Formula & Symmetry & Functional & Remark & Formation energy [eV per atom] \\
\hline
ordered AgSn$_{1.5}$Ge$_{0.5}$Te$_3$ & C2/m, No. 12 & GGA-PBEsol & - & -0.2 \\
Pt$_2$CoAl$_4$ & P4/mmm, No. 123 & GGA-PBEsol & - & -0.8 \\
CoPt2Zn & P4mm & BLYP & doubtful: it includes the strain energy of another functional's geometry & -0.1 \\
ordered BiSbS$_{0.5}$Te$_{2.5}$ & R3m, No. 160 & PET-OMat-S+D3(BJ) (machine-learned potential) & - & -0.2 \\
CsRhS$_2$ & R3m, No. 160 & GGA-PBEsol & - & -0.8 \\
TaCu$_3$Al$_2$ & P6$_3$/mmc, No. 194 & SevenNet-0 (machine-learned potential) & - & -0.2 \\
μ-Ta$_6$Ni$_7$ & - & N12 & - & -0.2 \\
ordered Mg$_{1.75}$Cd$_{0.25}$Si & P$\bar{4}$3m, No. 215 & TPSS & doubtful: it includes the strain energy of another functional's geometry & -0.1 \\
Ga$_3$NSb$_2$ & P3m1, No. 156 & OFR2 & - & 0.1 \\
C7H8N4S & P21 & rVV10 & - & -0.1 \\
Hf2CoRh & P4/mmm & PET-OMat-S (machine-learned potential) & - & -0.6 \\
TaSi$_5$CGe$_5$ & P3m1, No. 156 & DFT-LDA & doubtful: it includes the strain energy of another functional's geometry & 0.4 \\
MoPt$_3$Co$_2$ & P$\bar{6}$m2, No. 187 & r2SCAN meta-GGA & - & -0.1 \\
TaIrCu$_4$ & F$\bar{4}$3m, No. 216 & GGA-PBEsol & - & -0.1 \\
Li2PbGeS3Se & Cm & GGA-PBEsol & - & -0.8 \\
PdCo$_2$B & Cmcm, No. 63 & GGA-PBEsol & - & -0.2 \\